Simulation summary

We ran r²SCAN ΔSCF on r²SCAN+rVV10 geometries on a W atom (bonded to 5 Cl, and to 3 Rh of the surface) of intact adsorbed WCl5 on pristine rhodium (111) substrate (adsorbate coverage of 1.01 per nm²) (remark: not checked against measurements; includes a rearrangement of the slab; may be in another magnetic state; at best metastable, as a reacted form is lower; less sure for a transition metal in a compound) and found that its W 4f7/2 BE shift from W with 6 bonded F neighbors in WF$_6$ vapor (WF of the adsorbate-free surface added) is -8.53 eV, its initial-state W 4f7/2 binding energy shift (vs. W bound to 6 F in gaseous WF$_6$, work function of the adsorbate-free surface added) is -3.75 eV and its final-state (FS) term of the W 4f7/2 CLS (ref. W bound to 6 F in WF$_6$ gas, adsorbate-free surface WF added) is -4.78 eV. When a W atom (in F5W; bonded to 5 F, and to O of the surface) of the adsorbed product of the step WF6 → WF5* + F* on bare wurtzite ZnO(10-10) (coverage 0.75 per nm²) is calculated with HSE06 ΔSCF on r²SCAN+rVV10 geometries (remark: not checked against measurements; the product may have lower forms; less sure, as electrons probably drifted into a level that the hole pulls down; less sure for a transition metal in a compound), the W 4f7/2 chemical shift referenced to the tungsten atom bonded to 6 F in the free WF$_6$ molecule is -3.73 eV.